First-principles data

Formula & Symmetry & Case & Method & Remark & Isotropic hyperfine parameter a for ¹⁷O [MHz] & ¹⁷O axial hyperfine parameter b with A∥ = a + 2b [MHz] \\
\hline
α-quartz SiO2 & P3221 & Pb on Si's site, charge +1, spin 1/2, about C1 symmetry, nucleus: O with 2 Si at 1.59 to 1.64 Å, 2.54 Å from the atom with the most spin & r²SCAN on HSE06 geometries & HSE06, which gave the structure, may spread the hole too far; in a test radical the isotropic part was over 25% off the all-electron value & -12.0 & -15.3 \\